Calculated properties

Q: What does SCAN give for In_Al (site 1 of 2) in ordered NiGa₀.₂₅Al₀.₇₅ (P4/mmm) (16.7% In)?
A: The density of states within about 0.4 eV of the Fermi level is 0.429 states/eV per atom.

Q: What does DFT-PBEsol give for A15 Nb₃Ga?
A: The density of states within about 0.4 eV of the Fermi level is 1.246 states/eV per atom.